| crystal | space group | method | mean distance from the Te site to its 6 nearest neighbours [Å] |
|---|---|---|---|
| SrCaMgTe3 | C2/c | HSE06 | 3.180 |
| Rb2AcYTe4 (rubidium actinium yttrium telluride) | P2/m | r2SCAN | 3.468 |